Formula & Space group & System & Theory & Remark & Result \\
\hline
Al$_{4}$GaB$_{5}$P$_{8}$As$_{2}$ & No. 8 & - & PBEsol & doubtful: it relaxed to a cell whose proportions differ from the given one's by over 8% & electronic DOS in a window of about ±0.4 eV centered on the Fermi energy 0.093 states/eV per atom; mixing energy relative to Al$_{2}$Ga$_{3}$P$_{4}$As and Al$_{2}$B$_{3}$P$_{4}$As in the R3m structure 54.62 meV atom⁻¹ \\
Ta$_{3}$TiRu$_{4}$ & No. 229 & - & r2SCAN & - & cell volume per atom 15.5 Å³ per atom \\
Ag$_{2}$Al (100) & No. 129 & 7.1 Å thick film & HSE06 & doubtful & electronic DOS in a window of about ±0.2 eV centered on the Fermi energy 0.331 states/eV per atom \\
GdH$_{2}$O$_{2}$Cl & No. 11 & $\mathrm{Hf_{Gd}}$, 1 in every 4 substituted & LDA+U & - & net spin magnetisation per cell 21.92 Bohr magnetons; maximum spin magnetic moment on a single atom 6.919 Bohr magnetons \\
Cr2Ir9Ni & P4/mmm & neutral Ir vacancy (site 1 of 4), 48-atom cell & r2SCAN & doubtful & average nearest-neighbor outward relaxation at the defect site -0.024 angstrom; largest displacement magnitude among host-lattice atoms 0.036 angstrom \\
MoAl2 & Cmcm & (001) surface, 5.5 Å film & HISS & doubtful: it includes the strain energy of another functional's geometry & specific surface energy 2.61 J m-2 \\
CoNi4 & I4/m & - & PBEsol+SOC & - & net magnetization 0.83 μB per atom \\
ordered Hg$_{0.5}$Zn$_{0.5}$S & No. 6 & - & HSE03 & - & calculated largest energy gap near the Fermi level 1.188 eV; calculated E$_{gap}$ (HOMO-LUMO) 1.188 eV \\
Co$_{5}$Al$_{6}$ & No. 12 & - & SOGGA & - & electronic DOS in a window of about ±0.4 eV centered on the Fermi energy 0.464 states/eV per atom \\
Zr3TiPd12 & P-3m1 & - & rev-vdW-DF2 & doubtful: it includes the strain energy of another functional's geometry & formation energy per atom -0.79 eV per atom \\
ZrIBr$_{2}$ & No. 63 & $\mathrm{V_{I}}^{0}$, 32-atom supercell & vdW-DF-cx & doubtful: the cells may differ in a second way, such as a distortion that only some of them made, so their differences needn't come from the stated change & electronic DOS in a window of about ±0.4 eV centered on the Fermi energy 0.653 states/eV per atom \\
Pd$_{5}$AuAs & No. 123 & - & optB88-vdW & - & electronic DOS in a window of about ±0.4 eV centered on the Fermi energy 0.544 states/eV per atom \\
Ba$_{2}$AuSn$_{3}$ & No. 69 & $\mathrm{Pd_{Au}}$, 1 in every 4 substituted & r2SCAN & - & electronic DOS in a window of about ±0.4 eV centered on the Fermi energy 0.388 states/eV per atom \\
La$_{2}$Ag$_{3}$Zn$_{4}$In & No. 115 & $\mathrm{V_{Ag}}^{0}$ (4-fold site), 30-atom simulation cell, with respect to the elemental phases & PBEsol & - & formation energy 1.19 eV \\
MgCd2Hg2S5 & Imm2 & - & HSE03 & - & calculated largest energy gap near the Fermi level 1.353 eV; calculated E$_{gap}$ (HOMO-LUMO) 1.353 eV \\
NbMoSi (001) & No. 62 & 16.1 Å thick film & SCAN+rVV10 & - & electronic DOS in a window of about ±0.2 eV centered on the Fermi energy 0.737 states/eV per atom \\